DFT results

Within DFT-PBEsol, Ga₃AlAs₃Sb [Pmm2] is found to have a Voigt–Reuss–Hill shear modulus of 38.74 GPa and a Young's modulus E in the Hill approximation of 96.95 GPa. A free-standing 2D crystal of Bi₂Sb₂Se₃Te₃ [Cm] (thickness of 2 layers) was studied in DFT (LDA) (remark: doubtful), where its VBM depth below vacuum equals 5.54 eV.